First-principles data

[DFT-r2SCAN] CaPtTeO6 in P312: mean atomic volume = 13 Å³/atom
[DFT-r2SCAN] Hf2MnFe3 in P63/mmc, No. 194: first-neighbor distance r(Fe–Fe) = 2.46 Å, minimum Mn–Fe interatomic distance = 2.52 Å, minimum Hf–Mn interatomic distance = 2.91 Å
[DFT-r2SCAN] Ag5Ge in Cmmm, No. 65: interband contribution to ε2 at 0.5 eV = 89, interband contribution to ε2 at 0.75 eV = 49, interband contribution to ε2 at 1 eV = 26, interband contribution to ε2 at 1.25 eV = 20, interband contribution to ε2 at 1.5 eV = 16, interband contribution to ε2 at 2 eV = 13
[DFT-r2SCAN] ScCmSe3 in Cmcm: mean atomic volume = 24 Å³/atom